Σ17 (530)[001] symmetric tilt boundary in bcc tungsten containing oxygen impurities, interstitial, 3.42 solute atoms per nm²
functional: r2SCAN + Landauer transport
remark: this method missed its lab check on pure metals' clean boundaries; the solute changed the boundary's structure; the functionals differ widely on the added resistance; may not be converged
specific resistance added to the clean boundary's: -0.21 fΩ m²
specific resistance: 1.33 fΩ m²
mean electron reflection probability: 52.8 %
Landauer conductance per area: 0.3965 ×10¹⁵ S/m²